Within MACE-MPA-0 (machine-learned potential), α-Ga2O3(0001) surface (#167) (9.0 Å film) is found to have a surface formation energy of 1.0 J/m2.

Within DFT (LDA), Pt2In3Al(010) surface (#65) (6.3 Å film) is found to have an E_vac − EF of 4.5 eV.

Within PET-OMat-S (machine-learned potential), Ta2CSe(010) surface (#44) (9.7 Å film) is found to have a surface formation energy of 1.7 J/m2.

Within DFT (LDA), I_Se (next to 3 Hf) in HfSnSe4 (#164) (1 in 16) (remark: doubtful) is found to have a cell spin magnetic moment of 0.000 μB and a highest spin magnetic moment among all atomic sites of 0.000 μB.

CoNi2Si6(100) surface (#139) (7.6 Å film) was studied in DFT-r2SCAN, where its theoretical energy gap equals 0.0 eV.

Within DFT-PBEsol, the (101) surface of ZnIn2 (I4/mcm) (10.9 Å film) (remark: doubtful: it includes the strain energy of another functional's geometry) is found to have a surface formation energy of 0.7 J/m2.

When Ag (Fm-3m) is measured, the plasma energy is 9 eV (approximate, Drude plasma energy). face-centered cubic Ag was studied in r2SCAN+rVV10, where its mean density of states in a window of roughly ±0.4 eV centred on EF equals 0.265 states/eV per atom, its direction-averaged ωp equals 9.461 eV and its direction-averaged ρλ equals 8.346 10⁻¹⁶ Ω m².

Neutral Cu_Al in Cu3Al (#59) (32-atom cell) was studied in DFT-r2SCAN, where its average outward relaxation of the first-neighbor shell around the defect equals -0.011 angstrom and its maximum host-atom displacement equals 0.015 angstrom.